Computed values

| formula | functional | result |
|---|---|---|
| magnesium oxide (100) covered by TbZn(110) | r2SCAN+rVV10 | shortest nearest-neighbor distance across the interface 2.43 angstrom; interfacial dipole energy 1.91 eV |
| calcium oxide (100) covered by Ti5Si4(001) | r2SCAN+rVV10 | shortest nearest-neighbor distance across the interface 1.99 angstrom; interfacial dipole energy 2.10 eV |
| lithium arsenide (0001) covered by Cu3Sn(021) | r2SCAN+rVV10 | shortest nearest-neighbor distance across the interface 2.30 angstrom; interfacial dipole energy 1.90 eV |
| yttrium oxide (110) covered by TiIr3(110) | r2SCAN+rVV10 | shortest nearest-neighbor distance across the interface 2.04 angstrom; interfacial dipole energy 2.42 eV |
| tetragonal germanium dioxide (100) covered by tungsten mononitride (10-10) | r2SCAN+rVV10 | shortest nearest-neighbor distance across the interface 1.99 angstrom; interfacial dipole energy -0.725 eV |
| KLaTe2(0001) covered by platinum diselenide (0001), coincidence cell 2 | r2SCAN+rVV10 | shortest nearest-neighbor distance across the interface 3.26 angstrom; interfacial dipole energy 2.32 eV |
| P-3m1 TiTe2(0001) on Cmcm ZrSi2(010), fit 2 | r2SCAN+rVV10 | shortest nearest-neighbor distance across the interface 2.87 angstrom; contact potential across the interface 1.60 eV |
| lithium fluoride (100) covered by dysprosium(10-10) | r2SCAN+rVV10 | shortest nearest-neighbor distance across the interface 2.35 angstrom; interfacial dipole energy 1.93 eV |
| zinc fluoride (100) covered by silver subfluoride (01-11) | r2SCAN+rVV10 | shortest nearest-neighbor distance across the interface 1.98 angstrom; interfacial dipole energy -0.995 eV |
| cubic zinc sulfide (110) covered by tungsten disilicide (001) | r2SCAN+rVV10 | shortest nearest-neighbor distance across the interface 2.26 angstrom; interfacial dipole energy -0.0279 eV |
| Ni3Sn4(100) covered by titanium nitride (100), coincidence cell 3 | r2SCAN+rVV10 | shortest nearest-neighbor distance across the interface 1.83 angstrom; contact potential across the interface -1.64 eV |
| calcium oxide (100) covered by LiPb(11-20) | r2SCAN+rVV10 | shortest nearest-neighbor distance across the interface 1.92 angstrom; interfacial dipole energy 2.38 eV |